Simulation summary

formula, system, theory, remark, net Al atom uptake per ALD cycle at 200 °C [atoms/nm²], net Ni atom uptake per ALD cycle at 200 °C [atoms/nm²], net Al atom uptake per ALD cycle at 300 °C [atoms/nm²], net Ni atom uptake per ALD cycle at 300 °C [atoms/nm²]
"thermally driven ALD of NiAl on (100)-oriented, Al-terminated NiAl with Ni(MeNC(Me)NMe)2 pulsed first, Al(CH₃)₂Cl second and H₂ third", "doses: 10 Pa for 2 s then 100 Pa for 10 s then 100 Pa for 10 s, with 5 s purges, Me-amd: N,N'-dimethylacetamidinate", a mean-field microkinetic model on rev-vdW-DF2 (worse than guessing on published processes), "this model missed its lab check; growth from the precursor alone may be false; the precursor already loosens a ligand as it lands; the model has no sink for the precursor's carbon, so any that stays limits growth; by-products leave only because the model's crowding weakens their binding; unlimited, CVD-like growth from an endless supply of gas, off the film's composition, with solid C favoured", 0.14, 0.61, 22, 1400